Simulation summary

| crystal | symmetry | functional | Reuss bulk modulus at 300 K by PBEsol [GPa] |
|---|---|---|---|
| MgZn12 | I4/mmm, #139 | PBEsol, Reuss's bound at 300 K | 73.6 |
| BiHgMgNa | F-43m, #216 | PBEsol, Reuss's bound at 300 K | 34 |
| alpha-ruthenium tetraphosphide | P2_1/c, #14 | PBEsol, Reuss's bound at 300 K | 160 |
| Cu2P | Fm-3m, #225 | PBEsol, Reuss's bound at 300 K | 130.9 |
| Zr3As | Pnma | PBEsol, Reuss's bound at 300 K | 119.7 |
| BaMgO5Tb2 | Immm, #71 | PBEsol, Reuss's bound at 300 K | 128.6 |
| CN2O2Sm2 | P-3m1, #164 | PBEsol, Reuss's bound at 300 K | 118 |
| OsSi3Sr | I4mm, #107 | PBEsol, Reuss's bound at 300 K | 102.4 |